Calculated properties

| Crystal | Space group | System | Method | Remark | Result | lab value |
|---|---|---|---|---|---|---|
| NiRuCu$_6$ | P4/mmm, No. 123 | - | PET-OMat-S (machine-learned potential) | - | stiffness matrix element C44 96.54 GPa; Hill-averaged Poisson ratio 0.364; longitudinal sound speed in the polycrystalline material 5.002 km s⁻¹; S-wave velocity of the polycrystalline material 2.313 km s⁻¹; Θ$_D$ (elastic) 338.6 K | - |
| PtFe15 | Pm-3m | - | GGA-PBEsol | - | magnetic moment 2.23 μB/atom | - |
| La₆GdSe₈ | Fm3̄m | ε_biax = -3.6% in the (001) plane | HSE | - | N(E) within ~0.4 eV of E$_F$ 0.377 states/eV per atom; degree of spin polarisation around E$_F$ 8.19 %; maximum local spin moment 7.124 μ_B; ΔE vs. the undeformed cell 44.73 meV/atom; mean in-plane stress σ$_∥$ (positive = tensile) -7.489 GPa | - |
| BaLa$_2$O$_4$ | Cmcm, No. 63 | -0.75% uniaxial strain parallel to [100] | vdW-DF2 | - | calculated band gap 2.80 eV | - |
| Zn$_3$STe$_2$ | P3m1, No. 156 | - | r²SCAN | - | calculated minimum direct band gap 0.769 eV | - |
| MnFe$_2$Al$_4$ | R-3m, No. 166 | - | PET-OMat-S (machine-learned potential) | - | bulk modulus K 124 GPa | - |
| Ca₂UP₂O₁₀ | #12 | - | HSE | - | volume per atom 13.1 Å³/atom | - |
| CoPtAl$_2$ | P1, No. 1 | - | r²SCAN | doubtful: it includes the strain energy of another functional's geometry | total-energy difference E − E(ordered P21) 9.102 meV/atom | - |
| RbKHgTe | F-43m | - | r²SCAN | - | m$_e$* 0.38 m0 | - |
| Cd3BeS2Te2 | Pmm2 | - | GGA-PBEsol | - | calculated band gap 0.59 eV | - |
| ordered Hg$_{0.5}$Mg$_{0.5}$Se$_{0.25}$Te$_{0.75}$ | P3m1, No. 156 | - | PET-OMat-S (machine-learned potential) | - | stiffness matrix element C44 10.62 GPa; Hill-averaged Poisson ratio 0.345; longitudinal sound speed in the polycrystalline material 3.054 km s⁻¹; S-wave velocity of the polycrystalline material 1.487 km s⁻¹; Θ$_D$ (elastic) 153.3 K | - |
| C$_2$F$_3$N | P2$_1$/c, No. 14 | pressure: 1.5 GPa | HISS+SOC | - | calculated minimum direct band gap 9.499 eV | - |
| TiMo3S2Se4Te2 | P3m1 | - | r2SCAN+D3(BJ) | doubtful: it includes the strain energy of another functional's geometry | formation energy from the elements -0.75 eV/atom | - |
| Au2CdZn | P4/mmm | started as Cmmm | r²SCAN | - | formation energy from the elements -0.17 eV/atom | - |
| LiBi4Nb3O14 | C2/c | - | GGA-PBEsol | without LO-TO splitting | maximum zone-center phonon frequency (no LO-TO splitting) 832 1/cm | - |
| ZnIrBr$_6$ | R-3, No. 148 | - | GGA-PBEsol | - | volume per atom 24.2 Å³/atom | - |
| Sc$_5$Sb$_4$Se | I4/m, No. 87 | +1.5% strain along [100], no Poisson relaxation | PET-OMAD-S (machine-learned potential) | - | ΔE vs. the undeformed cell 2.371 meV/atom; σ (uniaxial, tension positive) 2.098 GPa | - |
| Cu$_5$RuAl$_6$ | Cmmm, No. 65 | - | vdW-DF3-opt1 | - | N(E) within ~0.4 eV of E$_F$ 0.255 states/eV per atom | - |
| RuCl₂F₆ | #148 | - | r2SCAN+D3(BJ) | - | calculated band gap 0.00 eV | - |
| Ag$_4$WO$_5$ | I4/m, No. 87 | (001) in-plane biaxial strain of -1% | GGA-PBEsol | - | volume per atom 13.1 Å³/atom | - |
| Pt$_2$Pd$_5$ | C2/m, No. 12 | (001) in-plane biaxial strain of -1% | r²SCAN | - | calculated band gap 0.00 eV | - |
| NbCo$_2$ | P6$_3$/mmc, No. 194 | - | optB88-vdW | - | calculated band gap 0.00 eV | NbCo2 (MgCu2 type, Fd-3m): band gap = 0 eV (a metal, no gap) |
| YPdMn | Pmma, No. 51 | - | r²SCAN | not the ground state; doubtful | bulk modulus K 110 GPa | - |
| C$_4$HAs$_5$ | P2$_1$/c, No. 14 | - | HISS | - | calculated band gap 1.24 eV | - |